* As-for-Si substitution at the Σ5 (310)[001] STGB of fluorite NiSi<sub>2</sub>, 1 solute atom per 0.92 nm²: PBEsol (remark: not checked against measurements) lowest segregation energy, referenced to a substitutional site in bulk NiSi<sub>2</sub> (negative values favour segregation) -0.53 eV
* second transition state in the aqueous cleavage of the Si-Si bond of SiHF2-SiH3 (a cluster model of silicon) by OH⁻, 3 further explicit waters, etchant at 1 mol/L, associative path; at this point: Si-Si breaks: ωB97M-V/SMD//B3LYP-D4 Si–Si(leaving group) Wiberg bond index 0.30, IAO partial charge of the central Si 1.68 e, charge of the departing Si atom in the intrinsic atomic orbital basis -0.22 e
* amorphous indium-gallium oxide (1:1 In:Ga), In atom (bonded to 5 O at 2.06 to 2.19 Å), quenched structure 4, no defects: HSE06 on r2SCAN geometries (remark: such values missed their lab check, which had only other elements; a learned potential made the glass) C_Q (e²qQ/h) of ¹¹⁵In 276 MHz
* dissociative electron attachment to gas-phase Ir(CO)(N<sub>2</sub>) producing Ir(CO)⁻ and N<sub>2</sub>: CCSD(T)//ωB97X-D3(BJ) (remark: not checked against measurements; includes a large, rough spin-orbit shift) thermodynamic threshold energy at 0 K -0.40 eV
* Si(110), with one H on each top Si atom, after adsorbing 1.6 HF per nm², 1.25 nm² cell: HSE06//r2SCAN+rVV10 (remark: a rebuilt layer, which a real surface needn't reach; r2SCAN+rVV10 missed its lab check on level shifts) E<sub>v</sub> of the slab's upper half relative to E<sub>vac</sub> -5.47 eV, local LUMO energy in the slab's upper half (vacuum level as zero) -3.78 eV
* CuAl [C2/m], Al monovacancy, β = 125°: RPBE (remark: the same calculation in r2SCAN missed its lab check on diffusion in compounds; its lowest form is Cu vacancy plus Cu on Al's site; the path runs obliquely to this direction) migration barrier along c 0.95 eV, Q∥c (formation plus migration), stoichiometric crystal at 300 °C 1.63 eV, activation energy for c-axis migration, measured from the lowest-lying metastable configuration on the path 0.82 eV
* undoped tetragonal Hf<sub>0.5</sub>Zr<sub>0.5</sub>O<sub>2</sub> (P42/nmc) with charge-uncompensated vacancies on 1.56% of O sites, in-plane lattice fixed to the polar phase's (111) plane at 0% biaxial strain, most stable orientation of this phase, one Hf<sub>16</sub>Zr<sub>16</sub>O<sub>63</sub> special quasirandom structure: r2SCAN (remark: not checked against measurements) shortest pseudocubic lattice parameter 5.071 Å, intermediate pseudo-cubic cell parameter 5.071 Å, longest pseudocubic axis 5.214 Å
* ScCp3 adsorbed on α-cristobalite SiO2(101) with 4.9 single silanols per nm², molecular adsorption, coverage 0.61 nm⁻²: r2SCAN+rVV10 (remark: this method missed its lab check; partly dissociated, with a bond stretched by over 18%) adsorbate binding energy E<sub>b</sub> (more negative = stronger binding) -1.23 eV